Computed values

crystal	space group	system	method	remark	result
a free-standing (101) film of 8 cation layers cut from polar orthorhombic (Pca21) HfO2	-	polar axis c, at +3% biaxial strain, bare	one-shot HSE06 on r2SCAN+rVV10 orbitals and geometries	this method missed its lab check; it may have no barrier to the lower form; only metastable; the k-mesh can miss a band edge	bulk-based ionization potential (IP) of the positive polar face 6.59 eV; E_vac − E_VBM(bulk) at the negative polar surface 8.04 eV
perovskite (SrTiO₃)_8 containing 1 substitutional Ca at Sr positions	-	stress-free, space group P1, pseudocubic axes a ≤ b ≤ c	DFT-PBEsol	not checked against measurements; functionals disagree on whether it's polar; omits the quantum motion that keeps real SrTiO3 non-polar; includes local shifts around the defects	average a-axis polar displacement of titanium atoms 0.055 Å; mean Ti polar displacement along the b axis 0.057 Å; mean Ti polar displacement along the c axis 0.012 Å
HCHO adsorbed on Ru(0001)-(2×2)-O with 0.25 ML O in hcp hollows	-	molecular adsorbate, areal density 0.99 nm⁻²	r2SCAN+rVV10	-	deformation energy of the substrate 0.12 eV; molecular deformation energy on adsorption 2.00 eV; adsorbate-surface interaction energy relative to the deformed fragments -3.51 eV; non-local van der Waals contribution to the adsorption energy -0.29 eV; change in zero-point energy upon adsorption 0.09 eV; maximum harmonic frequency of the adsorbate 3082 cm^-1
Mn diffusion along the coincidence interface of Cu(111) with Ti-terminated TiN(111)	-	matched at 4:3 surface cells, rotated by 30°, TiN strained by -2.4% and -2.4%	DFT-PBEsol	the same calculation in r2SCAN missed its lab check; an idealized interface	energy difference between substitutional Mn and the most stable state of Mn there 0.00 eV; energy of the Mn_Cu–V_Cu pair relative to the most stable Mn state there 1.06 eV
NiSi	Pnma	W migration by the vacancy mechanism, on Ni's site, paired with a vacancy of Ni, axes b < a < c	optB86b-vdW on r2SCAN geometries	not checked against measurements; activation energies built on it missed their lab check	migration energy along [010] 2.05 eV; upper bound on the migration barrier for three-dimensional diffusion 2.46 eV; highest saddle-point energy for solute jumps, relative to the most stable solute–vacancy pair 2.05 eV
a-GaZnO (Ga:Zn = 2:1)	-	Ga atom (neighbours O at 1.87, 1.87, 1.98 and 2.12 Å; H at 1.73 Å; nearest metal Zn at 3.02 Å; 1.63 Å from the defect) at an O vacancy holding two H (charge +2; as one H on metal and a hydroxyl; the missing O was bonded to 3 Ga; nearest metals Ga at 1.6 Å, Ga at 2.0 Å, Ga at 2.3 Å, Zn at 3.1 Å and Ga at 3.2 Å)	r2SCAN ΔSCF	not checked against measurements; a learned potential made the glass; without the cell's charged background, about 0.2 eV higher per unit of positive charge	XPS chemical shift ΔEb of the Ga 2p level relative to its mean in the defect-free film 0.73 eV
gas-phase abstraction pathway from InCl₃ + CH₃ to InCl₂ + CH₃Cl	-	-	PBE0-D3(BJ)//ωB97X-D3(BJ)	the same calculation in ωB97M-V missed its lab check on activation energies	activation enthalpy ΔH‡ at 298 K for the doublet pathway from isolated reactants 37.0 kJ/mol
ligand-exchange equilibrium [RuO(OH)₄] + H₂O₂ ⇌ [RuO(O₂)(OH)₂(H₂O)] + H₂O in water	-	ligand, in any protonation state: peroxide	PBE0-D3(BJ)/SMD//B3LYP-D4 with no outer waters	not checked against measurements, and ωB97M-V/SMD's mean absolute error on binding constants is 8.1 log units; a ligand is largely a radical, so the oxidation state is only formal	decadic logarithm of Keq at 25 °C 3.9
a-InZnO (In:Zn = 1:3)	-	O atom (bonded to 1 In and 4 Zn at 1.98 to 2.45 Å), melt-quench model no. 2, without defects	r2SCAN with semicore states	such values missed their lab check; a learned potential made the glass	¹⁷O quadrupolar coupling constant C_Q 3.35 MHz
the aqueous conversion of [TaO(C3H7NO2)(OH)3(H2O)] (distorted octahedral, singlet, ligand bound by 1 carboxyl O, protonated at amine N) to [TaO(C3H6NO2)(OH)2] (square pyramidal, singlet, ligand bound by 1 amine N and 1 carboxyl O)	-	balanced by liquid water; ligand, in any protonation state: L-alaninate	ωB97M-V/SMD//B3LYP-D4 with no outer waters	not checked against measurements	standard Gibbs free energy change at 25 °C 1.9 kJ/mol
surface vacancy in fcc Cu(311)	-	ideal truncation of the bulk crystal	r2SCAN + transition-state theory with r2SCAN vibrations	this method missed its lab check on pure metals' adatoms	log10[Dd (cm²/s)] across [0-11] at T = 300 °C -8.5; log10[δs Ds (cm³/s)] across [0-11] at T = 100 °C -24.7; log10[δs Ds (cm³/s)] across [0-11] at T = 300 °C -19.0; log10[δs Ds (cm³/s)] across [0-11] at T = 400 °C -17.4
OH/H-terminated AlN(10-10) (one OH on each top-layer Al, one H on each top-layer N)	-	Si atom (in Cl3Si; bonded to 3 Cl, and to O of the surface) of reacted SiCl4 (split into Cl3Si (on O) and Cl (with no bond to the surface)), θ = 1.08 nm⁻²	r2SCAN ΔSCF on r2SCAN+rVV10 geometries	not checked against measurements; the surface is metastable, as it has a lower form; other products may be lower	Si 2p3/2 binding energy shift relative to Si bonded to 4 Cl in gas-phase SiCl₄ -2.40 eV; initial-state term of ΔEB(Si 2p3/2) relative to Si attached to 4 Cl in SiCl₄ gas -1.55 eV; Si 2p3/2 core-level shift minus its initial-state part, relative to Si bonded to 4 Cl in gas-phase SiCl₄ -0.85 eV
dissociation of SiCl₃OC(CH₃)(CHC(CH₃)(O))* into SiCl₂OC(CH₃)(CHC(CH₃)(O))* and Cl* on Si-terminated RhSi(011) (MnP structure, b < a < c setting)	-	-	rev-vdW-DF2	this method missed its lab check	energy of the activated complex relative to the reactant in the gas phase -1.28 eV
cubic Al₃Sc	Pm-3m	Cl interstitial migration, p(Cl₂) = 1 bar, dilute-solution approximation, compound formation neglected	r2SCAN+rVV10 + harmonic transition-state theory on rescaled r2SCAN geometries and vibrations	not checked against measurements	base-10 logarithm of the permeability in atoms per meter per second at 100 °C -32.6; base-10 logarithm of the permeability in atoms per meter per second at 400 °C -10.0; base-10 logarithm of the permeability in atoms per meter per second at 800 °C 0.5
amorphous Al₂O₃ film surface with an areal OH density of 7.2/nm²	-	reaction MoCp2H2 → MoH(C5H5)2* + H* (MoCp2H2 = bis(cyclopentadienyl)dihydridomolybdenum), A = 1.11 nm² per cell	HSE06-D3(BJ)//r2SCAN+rVV10	not checked against measurements; one patch of a glass that a learned potential made; the slab has a lower form	reaction energy with the products still adsorbed, referenced to the separated reactants 0.79 eV
amorphous mixed oxide of indium, gallium and zinc in the atomic proportions 2:1:3	-	O atom (bonded to 2 In and 2 Zn at 1.94 to 2.25 Å), melt-quench model no. 1, without defects	LAK on r2SCAN geometries	such values missed their lab check; a learned potential made the glass	¹⁷O quadrupolar coupling constant C_Q 2.50 MHz
fully strained Si₀.₇₅Ge₀.₂₅(001)-(2×1) on the Si lattice, Cl-covered, in-plane strain −1.0%	-	reaction SiH4(g) + Cl* → H* + SiH3Cl(g) (exchange with a surface group; the two bonds swap partners) at a surface Si atom, A = 2.36 nm² per surface cell	transition-state theory on ωB97M-V//r2SCAN+rVV10	not checked against measurements; one random arrangement of the alloy	log10 of the gas-surface reaction rate in s⁻¹ per free site at a reactant gas pressure of 1 Torr and 400 °C -8.7; log10 of the gas-surface reaction rate in s⁻¹ per free site at a reactant gas pressure of 1 Torr and 600 °C -6.0; log10 of the gas-surface reaction rate in s⁻¹ per free site at a reactant gas pressure of 1 Torr and 800 °C -4.2; log10 of the gas-surface reaction rate in s⁻¹ per free site at a reactant gas pressure of 1 Torr and 1000 °C -3.0
gas-phase dissociative ionization e⁻ + Ti(NMe2) → Ti + NMe2⁺ + 2 e⁻	-	-	CCSD(T)//ωB97X-D3(BJ)	not checked against measurements; a ground state's spin is unsure; the ion is taken intact, though it has a lower isomer	minimum energy thermochemically required for the reaction at 0 K 11.76 eV
wurtzite GaN with 25% Fe on the cation sublattice	-	fully relaxed, single Ga₃₆Fe₁₂N₄₈ SQS	DFT (r2SCAN)	the same calculation in r2SCAN+rVV10 missed its lab check; the gap is narrow, which makes responses unsure; an electronic state is unsure	ε∞ perpendicular to c 6.38; ε∞ (E ∥ c) 6.63
gas-phase dissociation VCl3(OEt)⁺ → VCl2(OEt)⁺ + Cl	-	-	ωB97M-V//ωB97X-D3(BJ)	not checked against measurements	reaction energy for dissociation at 0 K 2.82 eV
amorphous mixed oxide of indium, gallium and zinc in the atomic proportions 1:3:6	-	Zn atom (bonded to 4 O; 3.16 Å from the defect) at an O vacancy (charge +2; the missing O was bonded to 1 In and 3 Zn; nearest metals Zn at 2.2 Å, In at 2.4 Å, Zn at 2.8 Å, Ga at 3.0 Å and Zn at 3.0 Å)	LAK on r2SCAN geometries	such values missed their lab check; a learned potential made the glass	⁶⁷Zn NQCC (C_Q) 24.9 MHz
monoclinic CuAl	C2/m	off-center substitutional F at the Al site, Al 2d site, unit cell with β = 125°	r2SCAN + defect scattering theory	not checked against measurements	orientationally averaged specific residual resistivity (dilute limit) 18.8 μΩ cm per at.%; residual resistivity increase per at.% of defects along [100], dilute limit 22.0 μΩ cm per at.%; specific residual resistivity along the b axis (dilute limit) 15.8 μΩ cm per at.%; Δρ0,c per at.% in the dilute limit 15.9 μΩ cm per at.%
reaction Cu(hfac)2* → Cu(hfac)* + hfac* on Al-terminated θ-CuAl2(001)	-	hfac: hexafluoroacetylacetonate	r2SCAN+rVV10//rev-vdW-DF2	the same calculation in rev-vdW-DF2 missed its lab check; it probably has a faster way to split	activation barrier relative to the adsorbed reactant 0.54 eV; energy of the activated complex relative to the reactant in the gas phase -5.96 eV
Cl⁻ + MoCl(CO)₂ dissociation channel of isolated MoCl₂(CO)₂⁻	-	-	ωB97M-V//ωB97X-D3(BJ)	not checked against measurements; a ground state's spin is unsure	reaction energy for dissociation at 0 K 3.14 eV